At the r2SCAN + harmonic transition-state theory level, V_O defect in the interface region of a-ZrO2 on a-Al2O3 (5.2 Å into the amorphous Al2O3 from interface 1, total charge +2, reaction: H in the O vacancy + H on a nearby anion → the vacancy + H2) (remark: one path at one site in one model; only H's modes are counted, with one too many at the saddle; no tunnelling; not checked against measurements) shows a k_H/k_D for the forward reaction at 125 °C of 2.3 and a k_H/k_D for the forward reaction at 400 °C of 1.6. According to r2SCAN + harmonic transition-state theory, near-interface Si dangling bond (back bonds: 2 Si, 1 O) in HfSiO4 on Si(001) (0.7 Å into the Si from interface 1, the upper (001) face of Si against HfSiO4, total charge -1, reaction: Si-H → H in one of that atom's back bonds) (remark: one path at one site in one model; a carrier stays in the bands, so the reacting atoms have another charge; only H's modes are counted, with one too many at the saddle; no tunnelling; the same calculation in HSE06 missed its lab check) has a k_H/k_D for the forward reaction at 125 °C of 1.3 and a k_H/k_D for the forward reaction at 400 °C of 1.1. According to r2SCAN + harmonic transition-state theory, an O vacancy near the interface of monoclinic HfO2(001) on amorphous SiO2 (1.7 Å into the monoclinic HfO2 from interface 2, total charge +1, reaction: H in the O vacancy → the vacancy + H on a nearby anion) (remark: one path at one site in one model; only H's modes are counted; no tunnelling; not checked against measurements) has a k_H/k_D for the forward reaction at 125 °C of 1.6, a k_H/k_D for the forward reaction at 400 °C of 1.5, a k_H/k_D for the reverse reaction at 125 °C of 4.0 and a k_H/k_D for the reverse reaction at 400 °C of 2.4. According to r2SCAN + harmonic transition-state theory, a threefold-coordinated As with a dangling bond, bonded to one As, one Ga and one In, near the interface of Al2O3 on the As-terminated In0.5Ga0.5As(001) surface (1.4 Å into the In0.5Ga0.5As from interface 2, the lower As-terminated (001) face of In0.5Ga0.5As against Al2O3, total charge 0, reaction: among the atoms of As-H + HF, a step that breaks As-H, As-H and Al-F and forms As-F and H-H) (remark: one path at one site in one model; a more direct path may be much lower; more than one step, with one saddle converged; only H's modes are counted, with one too many at the saddle; no tunnelling; not checked against measurements) has a k_H/k_D for the forward reaction at 125 °C of 1.0 and a k_H/k_D for the forward reaction at 400 °C of 0.9.